Computed values

* InGaZnO₄ quenched into the amorphous state at 3 K ps⁻¹, In atom (bonded to 5 O; to 6 O without the defect; 2.61 Å from the defect) at an O vacancy holding one H (charge +1; as H on metal; the missing O was bonded to 1 In, 1 Ga and 2 Zn; nearest metals Ga at 1.9 Å, Zn at 2.1 Å, Zn at 2.5 Å, In at 2.6 Å and Ga at 3.5 Å): r2SCAN (remark: not checked against measurements; a learned potential made the glass; without the cell's charged background, about 0.2 eV higher per unit of positive charge; with the core hole its sign may differ) initial-state ΔBE(In 1s) vs. the In mean in the defect-free film 0.86 eV, defect-induced initial-state shift in the In 1s binding energy of the same atom 0.31 eV